Within DD-r2SCAN, an Y_Hf-Hᵢ pair in monoclinic hafnium(IV) oxide (total spin moment of 0 μB in the 0 charge state and 1 μB in the -1 charge state) (remark: one charge is never the lowest (negative U); from an extrapolated curve; such values missed their lab check) is found to have a reorganisation energy λ for q = -1, starting at the q = 0 equilibrium geometry of 0.90 eV and a Huang–Rhys factor for lattice relaxation after the charge-state change 0 → -1, evaluated in charge state -1 of 24.
An Au_Si-Oᵢ pair in c-elemental silicon (total spin moment of 0 μB in the +1 charge state and 1 μB in the 0 charge state) was studied in HISS (remark: such values missed their lab check), where its reorganisation energy λ for q = +1, starting at the q = 0 equilibrium geometry equals 0.12 eV, its Huang–Rhys factor for lattice relaxation after the charge-state change 0 → +1, evaluated in charge state +1 equals 5.6, its effective phonon energy at charge +1, +1/0 configuration coordinate equals 21 meV, its reorganisation energy λ for q = 0, starting at the q = +1 equilibrium geometry equals 0.12 eV, its Huang–Rhys factor for lattice relaxation after the charge-state change +1 → 0, evaluated in charge state 0 equals 5.7 and its effective phonon energy at charge 0, +1/0 configuration coordinate equals 21 meV.
Within HSE06, a Si_Al-Hᵢ pair in alpha-aluminum(III) oxide (R-3c) (total spin moment of 0 μB in the +2 charge state and 1 μB in the +1 charge state) (remark: it has rearranged away from the named sites; one charge is never the lowest (negative U); the pair isn't bound at some charges; from an extrapolated curve; such values missed their lab check) is found to have a reorganisation energy λ for q = +1, starting at the q = +2 equilibrium geometry of 4.28 eV.